reaction Ru(acac)2(CO)2* + O* → Ru(acac)2(CO)* + CO2* on Ru(0001), acac: acetylacetonate | harmonic transition-state theory on optB88-vdW//rev-vdW-DF2 (remark: the same calculation in rev-vdW-DF2 missed its lab check on barriers; only an estimate, as no saddle converged) | log10 of the forward rate constant in s⁻¹ (200 °C, per site at unit coverages): 0.5 | log10 of the forward rate constant in s⁻¹ (300 °C, per site at unit coverages): 2.6 | log10 of the forward rate constant in s⁻¹ (400 °C, per site at unit coverages): 4.2 | log10 of the backward rate constant in s⁻¹ (300 °C, per site at unit coverages): 3.3
reaction Mo(PhEt)* → Mo(cyclo[C(CHCH3)CHCHCHCHCH])* + H* on Mo(111), PhEt: ethylbenzene | harmonic transition-state theory on RPBE//rev-vdW-DF2 | log10 of the forward rate constant in s⁻¹ (200 °C): 3.2 | log10 of the forward rate constant in s⁻¹ (300 °C): 4.7 | log10 of the forward rate constant in s⁻¹ (400 °C): 5.8 | log10 of the backward rate constant in s⁻¹ (300 °C, per site at unit coverages): 3.7